{"compound": "monoclinic TaTiGe2Si2", "space_group": "No. 5", "method": "r2SCAN meta-GGA", "average Ta-site bond length (10 nearest neighbors) [angstrom]": 2.744}
{"compound": "Ta3Al2Si4", "space_group": "C2", "method": "r2SCAN meta-GGA", "average Ta-site bond length (10 nearest neighbors) [angstrom]": 2.735}